B2AsSb (P-4m2) by GW (G0W0 from HSE06) → calculated band gap Eg 1.51 eV
ordered Ga0.6Al0.4P0.4As0.6 (R3m) by DFT-HSE06 → calculated band gap Eg 1.89 eV
Rb2Sb2STe3 (P1) by DFT-r2SCAN (remark: doubtful) → direction-averaged hole mass mh (harmonic mean) 1.479 m0
CdSb-type ZnAs, at p = 16 GPa by DFT-r2SCAN → maximum first-shell bond length around arsenic 2.543 angstrom, ΔV/V -14.30 %